DFT results

Q: What does HSE06 (relaxed in HSE06) give for O interstitial in amorphous In-Ga-Zn-O (In:Ga:Zn = 2:1:1) (at a site where it rests at charge 0 as a peroxide ion, with O bonded to In at 2.25 Å, In at 2.30 Å, In at 2.63 Å, and O bonded to In at 2.18 Å, In at 2.29 Å, In at 2.30 Å) (remark: a learned potential made the glass; not checked against measurements, and a related check on crystals missed; the RPA puts such levels lower in energy; one site in one model; includes a lasting rearrangement of the glass)?
A: The transition level ε(0/2−) measured down from the CBM is 1.06 eV.

Q: What does r2SCAN+rVV10//rev-vdW-DF2 give for on Cu(111), the step BHOC(CH3)(CHC(CH3)(O))(a) → acac(a) + BH(a) (acac: acetylacetonate) (remark: the same calculation in rev-vdW-DF2 missed its lab check)?
A: The activation energy (Ea) relative to the adsorbed reactant state is 1.04 eV.

Q: What does HSE06 give for a rhenium substitutional on scandium (Re_Sc) in ordered Sc0.125Al0.875N (Cm) (alloy with an ordered atomic arrangement) (remark: spin-orbit coupling matters here, and is left out; less sure for a partly filled d or f shell; the host's gap may be too narrow)?
A: The transition level ε(0/−) measured from the VBM is 4.47 eV, the transition level ε(0/−) measured down from the CBM is 0.90 eV, the transition level ε(−/2−) measured from the VBM is 4.80 eV and the transition level ε(−/2−) measured down from the CBM is 0.57 eV.

Task: estimate the LAK on r2SCAN geometries result for the 4H polytype of SiC (P6₃mc) in which boron occupies 0.781% of the silicon sites (3.8×10²⁰ dopants per cm³) (neutral impurity under periodic boundary conditions, hexagonal-layer site surrounded by 4 C, site-symmetry group 3m, cell held at the undoped r2SCAN lattice, without spin-orbit coupling) (remark: not checked against measurements; another form is close in energy, and other methods may prefer it).
Answer: ΔEV on doping (host-core aligned) 0.084 eV, VBM spectral weight 83 %, B-projected weight of the valence-band edge 1.2 %, doping-induced conduction band edge shift (aligned at the host cores) 0.026 eV, retained spectral weight at the conduction band minimum (CBM) 99 % and boron character of the conduction band edge 0.1 %

Q: What does ωB97M-V without VV10//ωB97X-D3(BJ) give for gaseous PtBr4 (name: platinum tetrabromide) (remark: a ground state's spin is unsure)?
A: The dipole moment is 0.01 D.

Q: What does HSE06 give for As on Si's site next to N on O's site in alpha-quartz SiO2 (P3221) (charge -1, spin 1/2, about C1 symmetry, nucleus: O with 1 Si at 1.60 Å and 1 As at 1.95 Å, 1.95 Å from the atom with the most spin) (remark: this charge is never the stable one)?
A: The ¹⁷O isotropic hyperfine coupling constant is -109 MHz, the A_dip(¹⁷O) (A∥ = A_iso + 2A_dip) is -39.5 MHz, the local spin population from Voronoi analysis is 0.230 electrons, the net s-electron spin within the atom's projector augmented-wave sphere is 0.013 electrons and the local p-channel spin population (PAW-sphere projection) is 0.192 electrons.

Q: What does scalar-relativistic LDA give for a free pair of neutral manganese and xenon atoms (lowest-energy state found, classical scattering from the repulsive branch, as a function of c.m. collision energy) (remark: not checked against measurements)?
A: The elastic momentum-transfer cross section Qm at 100 eV is 4.56 Å², the elastic momentum-transfer cross section Qm at 300 eV is 2.82 Å², the elastic momentum-transfer cross section Qm at 1000 eV is 1.50 Å² and the elastic momentum-transfer cross section Qm at 3000 eV is 0.788 Å².

Task: estimate the DD-r2SCAN result for Mn on Al's site in α-Al2O3 (R-3c) (in its lowest form at each charge) (remark: the supercell may bias an open shell's anisotropy; not checked against measurements).
Answer: change in formation energy per unit tensile biaxial strain in the (001) plane for charge state +1 with the Fermi level at the valence band maximum 52 meV/% and dE_f/dε (uniaxial stress ∥ [100], tensile ε > 0, q = +1, EF = E_VBM) 18 meV/%

Task: estimate the r2SCAN+rVV10//rev-vdW-DF2 result for the reaction BHF2* → BF2* + H* on Mo(110) (remark: the same calculation in rev-vdW-DF2 missed its lab check).
Answer: activation energy (Ea) relative to the adsorbed reactant state 0.22 eV and ETS relative to the gas-phase reactant -1.20 eV

Q: What does RPBE//rev-vdW-DF2 give for the reaction Al(N(CH3)2)(iPr-amd)* → Al(N(CH3)2)* + iPr-amd* on Al/Co-terminated CoAl(110) (iPr-amd: N,N'-diisopropylacetamidinate) (remark: this method puts whole depositions too far uphill)?
A: The reaction energy with each species adsorbed separately is 0.92 eV.

Q: What does ωB97X-D3(BJ) give for the gas-phase oxidative addition Pt(CH3)2(cod) + SiH4 → PtH(SiH3)(CH3)2(cod) (cod: 1,5-cyclooctadiene)?
A: The Hirshfeld atomic charge on platinum in reactant 1 is 0.36 e, the Si–H bond length (reacting bond, second reactant) is 1.48 Å, the Mayer bond order (MBO) of the reactive Si–H bond in the second reactant is 0.96 and the Hirshfeld partial charge on the Si atom of the second reactant is 0.29 e.

Q: What does HSE06 on r2SCAN geometries give for a Zn atom (neighbours O at 2.01, 2.07 and 2.11 Å; H at 1.70 Å; nearest metal Zn at 2.61 Å; 1.7 Å from the defect) at an O vacancy holding one H (charge 0; as H on metal; the missing O was bonded to 4 Zn; nearest metals Zn at 1.7 Å, Zn at 2.1 Å, Zn at 2.2 Å, Zn at 2.7 Å and Ga at 3.2 Å) in amorphous Ga-Zn oxide (Ga:Zn = 1:5) (remark: a learned potential made the glass; it may ionize in a larger cell; this form is never the stable one in HSE06)?
A: The s-channel spin population in the atom's projector augmented-wave sphere is 0.027 electrons, the l = 1 projected spin population in the atom's PAW augmentation sphere is 0.030 electrons and the atomic d spin population ρd within the PAW radius is 0.011 electrons.